First-principles data

According to vdW-DF3-opt1, RuB$_{2}$ [Pmmn, #59] has a density of states N(E) averaged over approximately E$_{F}$ ± 0.2 eV of 0.216 states/eV per atom.
According to PBEsol, AgGe [Cmcm, #63] has a density of states N(E) averaged over approximately E$_{F}$ ± 0.2 eV of 0.343 states/eV per atom, a direction-averaged ω$_{p}$ of 7.264 eV and a ρ × λ (directional average) of 10.00 10⁻¹⁶ Ω m².
According to MS2, RhCu$_{4}$Al$_{3}$ [P3m1, #156] has a density of states N(E) averaged over approximately E$_{F}$ ± 0.2 eV of 0.343 states/eV per atom.
At the LDA level, ZrTe$_{2}$S [P2$_{1}$/m, #11] (constrained to the TiTe$_{2}$S lattice) shows a density of states N(E) averaged over approximately E$_{F}$ ± 0.2 eV of 0.210 states/eV per atom.